DFT results

With DFT-r2SCAN, we obtain for CoCuGeS4 [Imma] an average net Bader charge per Cu atom of 0.58 e, an average net Bader charge per Co atom of 0.83 e, an average net Bader charge per Ge atom of 1.41 e and an average net Bader charge per S atom of -0.71 e.
With DFT-r2SCAN, we obtain for YAlGe (yttrium aluminum germanide) [P-6m2] an average net Bader charge per Y atom of 1.54 e, an average net Bader charge per Al atom of 1.00 e and an average net Bader charge per Ge atom of -2.54 e.
Calculations on intermetallic V4WRu [Cmmm] with DFT-r2SCAN yield an average net Bader charge per V atom of 0.56 e, an average net Bader charge per W atom of -0.81 e and an average net Bader charge per Ru atom of -1.44 e.
With DFT-r2SCAN, we obtain for intermetallic Ca5Cu [P4/mmm] an average net Bader charge per Ca atom of 0.43 e and an average net Bader charge per Cu atom of -1.96 e.
With r2SCAN+U, we obtain for Rb2NpO2Br4 [C2/m] an average net Bader charge per Rb atom of 0.87 e, an average net Bader charge per Np atom of 2.62 e, an average net Bader charge per O atom of -0.86 e and an average net Bader charge per Br atom of -0.66 e.
With DFT-r2SCAN, we obtain for intermetallic Sc5NiGa2 [Pbam] an average net Bader charge per Sc atom of 1.36 e, an average net Bader charge per Ni atom of -2.52 e and an average net Bader charge per Ga atom of -2.15 e.
Calculations on Ag12GaAl6 [R-3] with DFT-r2SCAN yield an average net Bader charge per Ag atom of -0.44 e, an average net Bader charge per Ga atom of 0.24 e and an average net Bader charge per Al atom of 0.84 e.
With DFT-r2SCAN, we obtain for intermetallic Sr2Ir3CuGa4 [P-4m2] an average net Bader charge per Sr atom of 1.41 e, an average net Bader charge per Ir atom of -1.36 e, an average net Bader charge per Cu atom of -0.15 e and an average net Bader charge per Ga atom of 0.36 e.